crystal	space group	case	method	remark	calculated Eg^dir [eV]
FeGa3	P42/mnm	-1.2% biaxial strain in the (001) plane	DFT-LDA	-	0.588
BaCaMg4P4	P2/m	-	DFT (PBE)	-	1.279
ScGaO3	R32	-	HSE06 hybrid DFT	-	5.745
Y2ScBN4	P2/m	-	GW (G₀W₀@PBE)	doubtful: the step to a band edge, which was taken from another method's bands, may not hold here	0.825